Simulation summary

1. GdPaMn4Si4 (P4/mmm): DFT-r2SCAN ε′(633 nm) 6.8, imaginary permittivity ε″ at 633 nm 18
2. monoclinic Sr2NiCu6Zn (C2/m, no. 12): DFT-r2SCAN ε′(633 nm) -6.3, imaginary permittivity ε″ at 633 nm 16